| Compound | Case | Method | Remark | Ionisation energy minus that of the adsorbate-free film (taken from the bulk valence band edge, mean of both sides) [eV] |
|---|---|---|---|---|
| T-phase (P42/nmc) Hf0.5Zr0.5O2 (110) film with 6 layers of metal ions and vacuum on both sides | indexed on a 3.6 × 3.6 × 5.2 Å cell, Hf and Zr in alternate planes, with 3 H2O taken up on each face per 26 Å² cell | one-shot HSE06 on r²SCAN+rVV10 orbitals and geometries | not checked against measurements; some molecules are loosely bound and turn easily; sensitive to the arrangement of H | -1.96 |